Simulation summary

α-cristobalite SiO₂(101) slab with single (Q3) silanols at a coverage of 4.9 nm⁻², C atom (in C12H15HfO; bonded to H, 2 C and Hf; one of 8 alike) of the adsorbed product of the step O-Hf(MeCp)2(OMe)* + H2O → O-Hf(MeCp)2(OH)* + MeOH (earlier: Hf(MeCp)2Me(OMe) binds at O-H and loses Me as CH4), surface coverage 0.61 nm⁻² | PBEsol ΔSCF on r2SCAN+rVV10 geometries (remark: not checked against measurements; the product may have lower forms) | core-level C 1s binding-energy shift (relative to C bonded to H, 2 C and Hf in gaseous Hf(MeCp)2Me(OMe), 1.42, 1.42 and 2.50 Å from its heavy neighbours): 0.42 eV